With LDA, we obtain for Ti5Si (Cmmm) (remark: doubtful: the average over energy may be far from the value at the Fermi level itself, and can even change the other way) a density of states within about 0.2 eV of the Fermi level of 1.268 states/eV per atom.